Simulation summary

Calculations on Sc₃Hf₂AlRh₆ (space group Immm) with BLYP (remark: doubtful: it includes the strain energy of another functional's geometry) yield a formation energy referenced to the Fm3̄m phases of ScHfRh₂ and ScAlRh₂ of 13.50 meV atom⁻¹.